Simulation summary

r2SCAN shifted to the HSE06 gap run on AlSrON in #29 finished: direct absorption onset at α = 1 μm⁻¹ = 4.19 eV, calculated absorption onset energy minus bandgap = 0.85 eV, direct absorption onset at α = 10 μm⁻¹ = 5.10 eV, absorption coefficient at 589 nm from direct transitions = 0.00 per μm, ideal solar conversion efficiency of a 0.5 micron thick PV cell without phonon-assisted absorption = 0.7 %